Task: estimate the r²SCAN result for tetragonal YThCo4B4 (103) (space group P4/mmm) (without spin polarization).
Answer: specific surface energy 2.21 J/m2

Task: estimate the r2SCAN+rVV10 result for monoclinic Sb3Te2S2 (20-1) (space group C2/m) (remark: perhaps lowered by a distortion).
Answer: specific surface energy 0.19 J/m2

Task: estimate the r²SCAN result for monoclinic Sr2ZnO3 (100) (space group C2/c).
Answer: specific surface energy 0.89 J/m2

Task: estimate the r²SCAN result for cubic ZrAuIn (100) (space group F-43m).
Answer: specific surface energy 1.74 J/m2

Task: estimate the r²SCAN result for the (100) surface of BaAuSi (space group P213).
Answer: specific surface energy 0.78 J/m2

Q: What does r²SCAN give for orthorhombic AgGaTeSe (102) (space group I212121)?
A: The specific surface energy is 0.32 J/m2.

Q: What does r²SCAN give for monoclinic Cu3AsSe3S (10-1) (space group Cm)?
A: The specific surface energy is 0.32 J/m2.

Q: What does r²SCAN give for orthorhombic YTa2N4 (201) (space group Pnma)?
A: The specific surface energy is 1.79 J/m2.

Task: estimate the r²SCAN result for zirconium tin carbide MAX phase (10-10).
Answer: specific surface energy 1.58 J/m2

Task: estimate the r²SCAN result for the (001) surface of Zr3Bi (space group I-4).
Answer: specific surface energy 1.23 J/m2

Task: estimate the r2SCAN+rVV10 result for the (011) surface of CaSi7N10 (space group Pc) (remark: may be polar).
Answer: specific surface energy 2.44 J/m2

Q: What does r²SCAN give for the (112) surface of ScCoNiSi3 (space group I4/mmm) (no spin)?
A: The specific surface energy is 1.90 J/m2.